Calculated properties

Calculations on AlCo4CuSe8 in F-43m, #216 with MS2 (remark: doubtful: it includes the strain energy of another functional's geometry) yield an enthalpy of formation of -0.57 eV/atom.
With PET-OMat-S (machine-learned potential), we obtain for Pb6S5Se in C2/m, #12 an enthalpy of formation of -0.55 eV/atom.
Calculations on HgCd4S5 in R3m, #160 with PW91 yield an enthalpy of formation of -0.63 eV/atom.
Calculations on AlGa3InAs5 in C2, #5 (C2 ordering, 50% unlike pairs) with r2SCAN+D3(BJ) (remark: doubtful: it includes the strain energy of another functional's geometry) yield an enthalpy of formation of -0.45 eV/atom.
Calculations on Sn2CuPdAg4 in Pm, #6 with PET-OMat-S (machine-learned potential) yield an enthalpy of formation of -0.08 eV/atom.
With PW91, we obtain for IrMo in R-3m, #166 an enthalpy of formation of -0.13 eV/atom.
Calculations on VTa3O10 in Pm, #6 with DFT (LDA) yield an enthalpy of formation of -2.98 eV/atom.
Calculations on SnSi3O8 in C2, #5 with DFT-PBE yield an enthalpy of formation of -2.43 eV/atom.
With DFT-PBEsol, we obtain for Ca2PdHgO4 in P4/mmm an enthalpy of formation of -1.46 eV/atom.
With DFT-r2SCAN, we obtain for MoTi in Cmmm, #65 an enthalpy of formation of -0.07 eV/atom.
Calculations on AlGaY6N8 in P3m1, #156 with DFT-PBE (remark: doubtful: it includes the strain energy of another functional's geometry) yield an enthalpy of formation of -1.34 eV/atom.
With DFT-PBEsol, we obtain for AlScLu2O6 in P4/mmm, #123 an enthalpy of formation of -3.12 eV/atom.